r²SCAN+rVV10 run on initially bare Cu(100), after adsorbing 7.9 Br per nm², 1.01 nm² cell (remark: from a provisional projection) finished: mean ICOHP for Br-Cu pairs where the added Br binds to 4 Cu = -0.97 eV, mean ICOBI per Br–Cu bond, added Br with 4 Cu neighbors = 0.14